HISS gives the (100) surface plane of Sr5N2S2 in C2/m (thickness t = 11.3 Å) an EA of 1.71 eV.
DFT (LDA) gives the (100) surface of CuIn2PSe2 in I-4m2 (8.2 Å film) an EA of 4.71 eV.